DFT results

formula; symmetry; case; theory; remark; surface formation energy [J m-2]
rhombohedral CrAuO₂(112̄0) slab; R3̄m, rhombohedral; 4.6 Å film; vdW-DF-C09; doubtful: it includes the strain energy of another functional's geometry; 1.82